crystal  symmetry  system  theory  remark  result
antifluorite rubidium telluride  -  uniaxial strain ε = -2% along [001]  PBE  -  strain energy 1.160 meV per atom; uniaxial stress (+ tensile, − compressive) -0.355 GPa
InGaN2  P3m1  +2.4% biaxial strain in the (0001) plane, other dimensions held  GFN1-xTB (tight binding)  -  strain energy 9.993 meV per atom; ⟨σ∥⟩ (tension positive) 4.237 GPa
zincblende zinc sulfide  F-43m  uniaxial strain ε = +3% along [001]  PET-OMat-S (machine-learned potential)  -  strain energy 3.567 meV per atom; uniaxial stress (+ tensile, − compressive) 1.929 GPa
2H-SiC  P63mc  -1.2% uniaxial strain along [0001]  LDA  -  strain energy 2.615 meV per atom; uniaxial stress (+ tensile, − compressive) -6.953 GPa
zincblende aluminum arsenide  F-43m  [001] axis strained by +1.6%, remaining dimensions unchanged  GFN1-xTB (tight binding)  -  strain energy 1.439 meV per atom; uniaxial stress (+ tensile, − compressive) 1.364 GPa
cristobalite-type boron phosphate  -  under biaxial strain of +3% in the (100) plane  PET-OMAD-S+D3(BJ) (machine-learned potential)  -  strain energy 11.27 meV per atom; ⟨σ∥⟩ (tension positive) 5.551 GPa
MgO  Fm-3m  +2% biaxial strain in the (111) plane  rigid-ion Morse (force field)  -  strain energy 7.779 meV per atom; ⟨σ∥⟩ (tension positive) 6.329 GPa
CsBr2F  P4/mmm  under biaxial strain of +3% in the (001) plane  AM05  -  strain energy 4.880 meV per atom; ⟨σ∥⟩ (tension positive) 0.707 GPa
GeSi3  P-4m2  +1.5% shear strain between [110] and [001]  Tersoff (force field)  -  strain energy 1.002 meV per atom; shearing stress 1.043 GPa
magnesium orthosilicate  Fd-3m  uniaxial strain ε = +2.4% along [001]  PBEsol  -  strain energy 4.156 meV per atom; uniaxial stress (+ tensile, − compressive) 6.044 GPa
zincblende cadmium sulfide  F-43m  (110) biaxial strain, ε∥ = +2.25%, ε⊥ = 0  MACE-MPA-0 (machine-learned potential)  -  strain energy 9.179 meV per atom; ⟨σ∥⟩ (tension positive) 2.368 GPa
Li3Sb  Fm-3m  +1.6% uniaxial strain along [110]  PBE  -  strain energy 0.786 meV per atom; uniaxial stress (+ tensile, − compressive) 0.889 GPa
zincblende cadmium selenide  -  under biaxial strain of +2.4% in the (001) plane  PET-MAD-S 1.6 (machine-learned potential)  -  strain energy 4.360 meV per atom; ⟨σ∥⟩ (tension positive) 0.984 GPa
Ti2Pt2GeSi  P-4m2  [001], [110] shear strain component = +6.75%  PBEsol  -  strain energy 21.84 meV per atom; shearing stress 6.104 GPa
D022 TiAl3  I4/mmm  +1.6% uniaxial strain along [001], other dimensions held  EAM (force field)  doubtful: it relaxed to a cell whose proportions differ from the given one's by over 8%  strain energy 1.804 meV per atom; uniaxial stress (+ tensile, − compressive) 2.134 GPa
cooperite (platinum(II) sulfide)  -  under biaxial strain of -1% in the (001) plane  GFN1-xTB (tight binding)  doubtful: it relaxed to a cell whose proportions differ from the given one's by over 8%  strain energy 1.035 meV per atom; ⟨σ∥⟩ (tension positive) -0.852 GPa